First-principles data

We ran r2SCAN on NaSr2AcTe2Se2 (P2/m) (+3% uniaxial strain along [010]) and found that its a-axis lattice constant is 7.913 angstrom, its b lattice parameter is 4.691 angstrom, its cell length c is 7.956 angstrom, its ρ is 5.062 g/cm³, its mean nearest-neighbour distance is 3.201 angstrom and its minimum first-shell distance around Se is 3.188 angstrom.